Computed values

formula  space group  system  method  ionization energy [eV]
In3Ga2P5  I-4m2  (100) surface, 6.0 Å film  PBEsol  5.15
BaAgInP₂(100) slab  C2/m  film 12.9 angstroms in thickness  r²SCAN  3.60